Computed values

At the GGA-PBEsol level, Si randomly substituted for Os in osmium monosilicide (Pm-3m) (defect-to-lattice-site ratio 6.1:100, corresponding to 12% of the osmium positions) (remark: many defects may have changed form on relaxing) shows a typical Os–Os nearest-neighbor distance of 2.93 Å, a typical shortest Os–Si distance for each Os atom of 2.48 Å and a typical Si–Si nearest-neighbor distance of 2.58 Å.
At the GGA-PBEsol level, randomly distributed Al vacancies in Os2Al3 (I4/mmm) (defect-to-lattice-site ratio 6.0:100, corresponding to 10% of the aluminum positions) shows a typical Os–Os nearest-neighbor distance of 2.96 Å, a typical shortest Os–Al distance for each Os atom of 2.51 Å and a typical Al–Al nearest-neighbor distance of 2.64 Å.